Computed values

* MgGeN2 [P3m1], (11-20) surface, 8.0 Å film: PBE+D3 ionization potential (IP) 4.7 eV